Computed values

At the PBEsol+SOC level, HoCsSe2 (R-3m, No. 166) shows a magnetic moment of 1.0 μB/atom.
According to HSE12s, a 2D sheet of InCrS3 (Cmc2_1, No. 36) (number of layers: 2) has a magnetic moment of 0.6 μB/atom.
At the DFT (r2SCAN) level, Mn5ZnGa4(110) (P4/mmm, No. 123) (d_slab = 7.6 Å) shows a magnetic moment of 1.8 μB/atom.
At the vdW-DF-cx level, HfTiV2Se8 (C2/m, No. 12) shows a magnetic moment of 0.2 μB/atom.
According to r²SCAN+rVV10, FeSb2F8 (C2/m) has a magnetic moment of 0.4 μB/atom.
According to PBEsol+SOC, VAl2Fe (Fmmm, No. 69) has a magnetic moment of 0.8 μB/atom.
According to hybrid DFT (HSE06), Ti2CoGa3(10-10) (P6_3/mmc, No. 194) (d_slab = 13.0 Å) has a magnetic moment of 0.6 μB/atom.
At the hybrid DFT (HSE06) level, NbCo6Al5 (Cmmm) shows a magnetic moment of 0.3 μB/atom.
At the HISS level, FeIr2Ni8(110) (C2/m, No. 12) (d_slab = 3.4 Å) shows a magnetic moment of 1.2 μB/atom.
At the DFT (PBEsol) level, MnCdAl4O8 (F-43m, No. 216) shows a magnetic moment of 0.4 μB/atom.
At the r²SCAN+SOC level, Mn2Ga2Se5 (P-3m1, No. 164) (remark: not the ground state) shows a magnetic moment of 1.1 μB/atom.
At the hybrid DFT (HSE06) level, Mn4AlSnC2(11-20) (P-6m2, No. 187) (d_slab = 4.4 Å) (remark: not the ground state) shows a magnetic moment of 1.5 μB/atom.
According to DFT (r2SCAN), Pd3Ni (P6_3/mmc, No. 194) has a magnetic moment of 0.5 μB/atom.
According to DFT (PBEsol), Cr4AuGeC2(11-20) (P-6m2, No. 187) (d_slab = 4.3 Å) has a magnetic moment of 0.3 μB/atom.
According to HSE12s, HfZrV2Se8 (C2/m, No. 12) has a magnetic moment of 0.2 μB/atom.
At the DFT (PBEsol) level, rhombohedral La2CoMnO6(11-20) (d_slab = 5.5 Å) shows a magnetic moment of 0.6 μB/atom.
According to hybrid DFT (HSE06), β-RbCrCl3 (C2/m, No. 12) (remark: not the ground state) has a magnetic moment of 0.8 μB/atom.
According to hybrid DFT (HSE06), LaFe (R-3m) (remark: doubtful: the result may owe much to the strain of another method's geometry) has a magnetic moment of 1.1 μB/atom.
At the PBEsol+SOC level, LaUAs2 (P4/mmm, No. 123) shows a magnetic moment of 0.5 μB/atom.
According to DFT (LDA), the (001) surface of Ba2CoN2 (I4/mmm) (19.0 Å film) has a magnetic moment of 0.2 μB/atom.
According to DFT (r2SCAN), the (001) surface of FePd2Ni6 (C2/m) (10.8 Å film) has a magnetic moment of 0.9 μB/atom.
At the DFT (r2SCAN) level, the (100) surface of MnPtCu2 (I4/mmm) (7.4 Å film) shows a magnetic moment of 1.2 μB/atom.
According to hybrid DFT (HSE06), Pt6Ni5P(010) (Immm, No. 71) (d_slab = 10.4 Å) has a magnetic moment of 0.6 μB/atom.
At the DFT (PBEsol) level, CaMnOS(100) (Cmc2_1, No. 36) (d_slab = 9.4 Å) (remark: not the ground state) shows a magnetic moment of 1.2 μB/atom.